First-principles data

- SiO2(101) (α-cristobalite, 4.9 single silanols/nm²), band of the torsion of CH3 bonded to N (mixed with the skeletal bend at Hf bonded to three N and two O; rock of CH3 bonded to N; 2 modes per cell) at the reacting site after the step B-O-H* + Hf(NMe2)4 → B-O-Hf(NMe2)3* + HNMe2 (earlier: BCl3 binds at O-H and loses Cl as HCl, then H2O replaces the grafted group's Cl with OH, releasing HCl (twice)), 1.6 nm² cell: r2SCAN+rVV10 (remark: the product may have lower forms; less sure, as it couples to atoms that were held) share of the named motion in the band 40 %
- amorphous InGaZnO4 with a surface OH density of 6.9 nm⁻², band of the skeletal bend at N bonded to two C and Si (the highest in wavenumber of 3 such; one mode per cell) at the reacting site before the step O-SiH2(NEt2)* + H2O → O-SiH2(OH)* + HNEt2 (earlier: SiH2(NEt2)2 binds at O-H and loses NEt2 as HNEt2), 1.2 nm² cell: r2SCAN+rVV10 (remark: one small patch, and a learned potential made the glass) share of the named motion in the band 65 %
- hydroxylated monoclinic HfO2(001), with 7.6 bridging OH per nm², band of the bend of OH bonded to two Hf (mixed with the antisymmetric Hf-O stretch of O bonded to three Hf; the 4th highest in wavenumber of 4 such; one mode per cell) at the reacting site after the step O-H* + O-HfCl3* → (O)2HfCl2* + HCl (earlier: HfCl4 binds at O-H and loses Cl as HCl; one surface proton had also moved), 1.1 nm² cell: r2SCAN+rVV10 (remark: the product may have lower forms) share of the named motion in the band 61 %
- (0001)-oriented β-Si3N4 with 6.0 NH2 and 6.0 NH surface species per nm², band of the wag of NH2 bonded to Hf and Si (one mode per cell) at the reacting site after the step N-H* + Hf(NMe2)4 → N-Hf(NMe2)3* + HNMe2, 1.5 nm² cell: r2SCAN+rVV10 (remark: the product may have lower forms) share of the named motion in the band 67 %
- ruthenium(0001) carrying a quarter monolayer of oxygen in hcp hollows, (2×2), band of the bend of CH bonded to two C and Pt (mixed with the C-C stretch of CH bonded to two C and Pt; rock of CH3 bonded to C; the 4th highest in wavenumber of 7 such; one mode per cell) at the reacting site after the step Pt(MeCp)Me3 → Pt(MeCp)Me2* + Me*, 1.0 nm² cell: r2SCAN+rVV10 (remark: the product may have lower forms) share of the named motion in the band 55 %
- hydroxyl-covered (0001) face of alpha-Al2O3 with 15.3 bridged OH groups/nm², band of the bend of OH bonded to two Al (mixed with the bend of OH bonded to two Al and Ti; the 2nd highest in wavenumber of 3 such; one mode per cell) at the reacting site after the step O-SiMe3* + TiCl4 → O-TiCl3* + SiMe3Cl (earlier: SiMe3(NMe2) binds at O-H and loses NMe2 as HNMe2), 1.4 nm² cell: r2SCAN+rVV10 (remark: the product may have lower forms; less sure, as it couples to atoms that were held) share of the named motion in the band 57 %
- Si(111) surface with all other sites capped by H, band of the Si-Si stretch of SiH2 bonded to Cl and Si (mixed with the motion of the slab's own bonds; one mode per cell) at the reacting site after the step SiH2Cl2(g) → SiH2Cl* + Cl* (at two neighbouring top atoms (bare Si and bare Si)), 1.2 nm² cell: r2SCAN+rVV10 (remark: the product may have lower forms; less sure, as it couples to atoms that were held) share of the named motion in the band 65 %
- AlN(10-10) slab with a single H adsorbed on every top-layer N and a single NH2 on every top-layer Al, band of the rock of CH3 bonded to C (mixed with the rock of CH3 bonded to N; the higher in wavenumber of 2 such; 2 modes per cell) at the reacting site after the step N-H* + Hf(NEtMe)4 → N-Hf(NEtMe)3* + HNEtMe, 0.9 nm² cell: r2SCAN+rVV10 (remark: noisy force constants; the product may have lower forms) share of the named motion in the band 45 %